DFT results

compound & symmetry & functional & result \\
\hline
TlNp2Cl7 & C2/m & r2SCAN+U & calculated electronic band gap 2.61 eV \\
roubaultite (Cu2U3O8(CO3)2(OH)2·4H2O) & - & r2SCAN+U+rVV10 & number of electrons in occupied 3d states per Cu atom 9.2; centre of gravity of the occupied Cu 3d states with respect to the top of the valence band -3.13 eV; number of electrons in occupied 6d states per U atom 1.7; centre of gravity of the occupied U 6d states with respect to the top of the valence band -3.45 eV; number of electrons in occupied 5f states per U atom 2.5; centre of gravity of the occupied U 5f states with respect to the top of the valence band -1.88 eV \\
La2Rh4Sn3Sb & P-4m2 & r2SCAN & partial DOS of La 5d states at E_F per eV and La atom 0.71; partial DOS of La 4f states at E_F per eV and La atom 0.076; partial DOS of Rh 4d states at E_F per eV and Rh atom 0.49; partial DOS of Sn 5s states at E_F per eV and Sn atom 0.038; partial DOS of Sn 5p states at E_F per eV and Sn atom 0.42; partial DOS of Sb 5s states at E_F per eV and Sb atom 0.017 \\
Ti3Pd2Al3 & Pmmm & r2SCAN & plasma energy 2.87 eV; v_F,rms 3.05 ×10⁵ m/s; figure of merit ρ_0λ 19.6 ×10⁻¹⁶ Ω m²; lowest free-carrier plasma energy 2.34 eV; max. plasma freq. 3.49 eV; resistivity–mean free path product along the best axis 13.6 ×10⁻¹⁶ Ω m² \\
Y2RhB6 & Pbam & r2SCAN & volume per atom 10.8 Å³/atom \\
K2SnS6O21 & P-3 & r2SCAN & electric field gradient V_zz at Sn 5.29 ×10²¹ V/m²; asymmetry parameter η of the Sn EFG tensor 0.00 \\
DyTm2N3 & P-3m1 & r2SCAN shifted to the HSE06 gap & ordinary index n_o at 589 nm (E ⊥ c) 3.02; index of refraction along c at a wavelength of 589 nm 3.01 \\
ordered Hf0.5Zr0.5Pt & Amm2 & r2SCAN & calculated E_g^SOC 0.00 eV \\